## TiN/o-Hf0.5Zr0.5O2/TiN stack in short circuit ((001)-oriented Pca2_1 film, Ti-terminated (111) electrodes), 8 cation planes thick, ordered alloy, rock-salt TiN strained to fit the film, abrupt single-domain model, polarization counted from cubic fluorite, with Y in place of all the outermost cations and 1/2 O removed for each outermost cation at its top interface, polarized toward the top interface, at the interface that the polarization points toward
r²SCAN+rVV10 results
remark: not checked against measurements; the film reconstructed here
interfacial separation (outermost film cations to first electrode plane): 2.81 Å
intralayer buckling of the electrode's 1st layer: 0.12 Å
electrode Bader charge (half nearest the interface): 0.27 e/nm²
average net charge on the film's outermost oxygen atoms from Bader analysis: -1.49 e
greatest out-of-plane protrusion of the film's O atoms past its interfacial cation layer: 1.48 Å

## polar Pca2_1 Hf0.5Zr0.5O2(111) slab between the (0001) faces of two ruthenium electrodes shorted together, 6 cation planes thick, ordered alloy, hcp Ru strained to fit the film, abrupt single-domain model, polarization counted from cubic fluorite, with Al in place of the metal of the electrode's first plane at its top interface, polarized toward the top interface, at the interface that the polarization points away from
r²SCAN+rVV10 results
remark: not checked against measurements
interfacial separation (outermost film cations to first electrode plane): 2.87 Å
intralayer buckling of the electrode's 1st layer: 0.15 Å
electrode Bader charge (half nearest the interface): 1.17 e/nm²
average net charge on the film's outermost oxygen atoms from Bader analysis: -1.25 e
greatest out-of-plane protrusion of the film's O atoms past its interfacial cation layer: 0.95 Å

## short-circuited SrIrO3(001)/wurtzite GaN(0001)/SrIrO3(001) capacitor with IrO2-terminated electrodes, 8 cation planes thick, cubic perovskite SrIrO3 strained to fit the film, single domain, at the interface that the polarization points away from
r²SCAN+rVV10 results
remark: not checked against measurements; an electrode reconstructed; an interface reacted
interfacial separation (outermost film cations to first electrode plane): 2.63 Å
intralayer buckling of the electrode's 1st layer: 2.95 Å
electrode Bader charge (half nearest the interface): -0.73 e/nm²
average net charge on the film's outermost nitrogen atoms from Bader analysis: -1.20 e
greatest out-of-plane protrusion of the film's N atoms past its interfacial cation layer: 1.96 Å

## polar Pca2_1 HfO2(001) slab between the (110) faces of two molybdenum electrodes shorted together, 8 cation planes thick, bcc Mo strained to fit the film, abrupt single-domain model, polarization counted from cubic fluorite, with 1 O added for each outermost cation at its top interface, polarized away from the top interface, at the interface that the polarization points toward
r²SCAN+rVV10 results
remark: not checked against measurements
interfacial separation (outermost film cations to first electrode plane): 2.59 Å
intralayer buckling of the electrode's 1st layer: 0.37 Å
electrode Bader charge (half nearest the interface): -0.24 e/nm²
average net charge on the film's outermost oxygen atoms from Bader analysis: -1.26 e
greatest out-of-plane protrusion of the film's O atoms past its interfacial cation layer: 0.87 Å

## (0001)-oriented wurtzite Zn0.67Mg0.33O between short-circuited tantalum-terminated TaC(111) electrodes, 8 cation planes thick, ordered alloy with zigzag chains of the rarer cation, rock-salt TaC strained to fit the film, single domain, at the interface that the polarization points toward
r²SCAN+rVV10 results
remark: not checked against measurements; an interface reacted
interfacial separation (outermost film cations to first electrode plane): 2.26 Å
intralayer buckling of the electrode's 1st layer: 0.01 Å
electrode Bader charge (half nearest the interface): 2.02 e/nm²
average net charge on the film's outermost oxygen atoms from Bader analysis: -1.41 e
greatest out-of-plane protrusion of the film's O atoms past its interfacial cation layer: -0.64 Å

## shorted capacitor with O-ended IrO2(100) electrodes on both sides of monoclinic (P21/c) Hf0.5Zr0.5O2 (001), 8 cation planes thick, ordered alloy, clamped to the polar phase's lattice, twofold axis a along the polar phase's long axis, rutile IrO2 strained to fit the film, abrupt single-domain model, at the narrower of its two interfaces
r²SCAN+rVV10 results
remark: not checked against measurements; the film reconstructed here
interfacial separation (outermost film cations to first electrode plane): 1.79 Å
intralayer buckling of the electrode's 1st layer: 0.50 Å
electrode Bader charge (half nearest the interface): -1.18 e/nm²
average net charge on the film's outermost oxygen atoms from Bader analysis: -1.16 e
greatest out-of-plane protrusion of the film's O atoms past its interfacial cation layer: 1.17 Å